DFT results

Task: estimate the r2SCAN+rVV10 result for perovskite SrTiO3 with 1 substitutional Ca_Ti and 1 V_O in 4 formula units (lowest-energy configuration found, zero stress, space group Cm, pseudocubic axes with a ≤ b ≤ c) (remark: not checked against measurements; the perovskite cell is partly reconstructed; an anion lies between two sites, so this means little; omits the quantum motion that keeps real SrTiO3 non-polar; includes local shifts around the defects).
Answer: mean Ti polar displacement ⟨ua⟩ 0.177 Å, mean Ti polar displacement ⟨ub⟩ 0.015 Å and average Ti polar off-centering along c 0.189 Å

Q: What does DFT-LDA give for perovskite SrTiO3 with 1 Ga for Ti and 1 interstitial H in 4 formula units (lowest arrangement found, stress-free, space group Pm, pseudocubic axes a ≤ b ≤ c) (remark: not checked against measurements; omits the quantum motion that keeps real SrTiO3 non-polar; includes local shifts around the defects)?
A: The mean Ti polar displacement ⟨ua⟩ is 0.001 Å, the mean Ti polar displacement ⟨ub⟩ is 0.104 Å and the average Ti polar off-centering along c is 0.000 Å.